Computed values

Calculations on Ca2Fe(PO4)2·4H2O in P-1 with r2SCAN+U and HSE06 yield a frequency of the strongest IR mode of 2905 cm-1, an intensity of the strongest IR band of 7093 km/mol, a total infrared intensity of 28144 km/mol and a highest LO frequency of the IR-active modes of 3346 cm-1. Calculations on Ag1 I2 Tl1 in I4/mcm with r2SCAN+rVV10 and r2SCAN yield a frequency of the strongest IR mode of 60 cm-1, an intensity of the strongest IR band of 137 km/mol, a total infrared intensity of 255 km/mol and a highest LO frequency of the IR-active modes of 122 cm-1. With DFT (r2SCAN), we obtain for Ba2NdBiO6 in C2/m a frequency of the strongest IR mode of 525 cm-1, an intensity of the strongest IR band of 1218 km/mol, a total infrared intensity of 8495 km/mol and a highest LO frequency of the IR-active modes of 634 cm-1. Calculations on CoF2 in Fm-3m with r2SCAN+U and HSE06 yield a frequency of the strongest IR mode of 258 cm-1, an intensity of the strongest IR band of 690 km/mol, a total infrared intensity of 690 km/mol and a highest LO frequency of the IR-active modes of 458 cm-1. Calculations on Ba3LaRhO6 in R-3c with DFT (r2SCAN) yield a frequency of the strongest IR mode of 421 cm-1, an intensity of the strongest IR band of 2374 km/mol, a total infrared intensity of 7330 km/mol and a highest LO frequency of the IR-active modes of 531 cm-1. Calculations on Ca1 F5 In1 in C2/c with DFT (r2SCAN) yield a frequency of the strongest IR mode of 530 cm-1, an intensity of the strongest IR band of 453 km/mol, a total infrared intensity of 1756 km/mol and a highest LO frequency of the IR-active modes of 627 cm-1. Calculations on Ca6CoN5 in P63/mcm with r2SCAN and HSE06 yield a frequency of the strongest IR mode of 656 cm-1, an intensity of the strongest IR band of 2548 km/mol, a total infrared intensity of 10065 km/mol and a highest LO frequency of the IR-active modes of 714 cm-1. Calculations on Au1 F5 Pd1 in P-1 with r2SCAN and HSE06 yield a frequency of the strongest IR mode of 569 cm-1, an intensity of the strongest IR band of 503 km/mol, a total infrared intensity of 1537 km/mol and a highest LO frequency of the IR-active modes of 624 cm-1. Calculations on Cr1 Mo1 O3 in R-3 with r2SCAN+U and HSE06 yield a frequency of the strongest IR mode of 498 cm-1, an intensity of the strongest IR band of 1772 km/mol, a total infrared intensity of 3954 km/mol and a highest LO frequency of the IR-active modes of 696 cm-1. With r2SCAN and HSE06, we obtain for Ag5 B2 F12 in P-1 a frequency of the strongest IR mode of 1056 cm-1, an intensity of the strongest IR band of 1619 km/mol, a total infrared intensity of 5985 km/mol and a highest LO frequency of the IR-active modes of 1112 cm-1. Calculations on Nb2 Ni1 Ru1 Sn2 in I-42d with DFT (r2SCAN) yield a frequency of the strongest IR mode of 234 cm-1, an intensity of the strongest IR band of 1846 km/mol, a total infrared intensity of 3830 km/mol and a highest LO frequency of the IR-active modes of 279 cm-1. With r2SCAN+rVV10 and r2SCAN, we obtain for TlYTe2 in R-3m a frequency of the strongest IR mode of 130 cm-1, an intensity of the strongest IR band of 646 km/mol, a total infrared intensity of 935 km/mol and a highest LO frequency of the IR-active modes of 195 cm-1. Calculations on Co1 Mg6 Mn1 O8 in P4/mmm with r2SCAN+U and HSE06 yield a frequency of the strongest IR mode of 365 cm-1, an intensity of the strongest IR band of 5303 km/mol, a total infrared intensity of 9806 km/mol and a highest LO frequency of the IR-active modes of 678 cm-1. With r2SCAN+rVV10 and r2SCAN, we obtain for Al1 In1 Se2 Te2 Zn1 in P1 a frequency of the strongest IR mode of 321 cm-1, an intensity of the strongest IR band of 320 km/mol, a total infrared intensity of 1566 km/mol and a highest LO frequency of the IR-active modes of 367 cm-1. Calculations on Al1 Ga3 N4 in Pm with DFT (r2SCAN) yield a frequency of the strongest IR mode of 557 cm-1, an intensity of the strongest IR band of 1911 km/mol, a total infrared intensity of 7476 km/mol and a highest LO frequency of the IR-active modes of 798 cm-1. Calculations on B5 Ba1 F3 O7 in Cmc2<sub>1</sub> with DFT (r2SCAN) yield a frequency of the strongest IR mode of 1378 cm-1, an intensity of the strongest IR band of 1714 km/mol, a total infrared intensity of 12892 km/mol and a highest LO frequency of the IR-active modes of 1477 cm-1. With r2SCAN+rVV10 and r2SCAN, we obtain for γ-AlO(OH) in Cmc2<sub>1</sub> a frequency of the strongest IR mode of 3302 cm-1, an intensity of the strongest IR band of 1202 km/mol, a total infrared intensity of 4450 km/mol and a highest LO frequency of the IR-active modes of 3410 cm-1. With r2SCAN+U+rVV10 and HSE06, we obtain for Cr3O8 in C2/m a frequency of the strongest IR mode of 706 cm-1, an intensity of the strongest IR band of 5354 km/mol, a total infrared intensity of 20122 km/mol and a highest LO frequency of the IR-active modes of 1092 cm-1. Calculations on rock-salt SrS in Fm-3m with r2SCAN+rVV10 and r2SCAN yield a frequency of the strongest IR mode of 191 cm-1, an intensity of the strongest IR band of 692 km/mol, a total infrared intensity of 692 km/mol and a highest LO frequency of the IR-active modes of 293 cm-1. Measurements on it find a zone-centre LO phonon of 284 cm⁻¹ (NaCl type). With r2SCAN+rVV10 and r2SCAN, we obtain for Cd1 Hg1 Mg2 Se4 in I-42m a frequency of the strongest IR mode of 283 cm-1, an intensity of the strongest IR band of 689 km/mol, a total infrared intensity of 1808 km/mol and a highest LO frequency of the IR-active modes of 317 cm-1. Calculations on Te in R-3 with r2SCAN+rVV10 and r2SCAN yield a frequency of the strongest IR mode of 83 cm-1, an intensity of the strongest IR band of 194 km/mol, a total infrared intensity of 412 km/mol and a highest LO frequency of the IR-active modes of 147 cm-1. With DFT (r2SCAN), we obtain for Zn3V2O8 in C2/c a frequency of the strongest IR mode of 731 cm-1, an intensity of the strongest IR band of 2502 km/mol, a total infrared intensity of 9876 km/mol and a highest LO frequency of the IR-active modes of 987 cm-1. Calculations on F6 Fe1 In1 in P-31c with r2SCAN+U and HSE06 yield a frequency of the strongest IR mode of 497 cm-1, an intensity of the strongest IR band of 783 km/mol, a total infrared intensity of 2561 km/mol and a highest LO frequency of the IR-active modes of 635 cm-1. With DFT (r2SCAN), we obtain for Mg2HgS3 in Fdd2 a frequency of the strongest IR mode of 351 cm-1, an intensity of the strongest IR band of 339 km/mol, a total infrared intensity of 2227 km/mol and a highest LO frequency of the IR-active modes of 402 cm-1.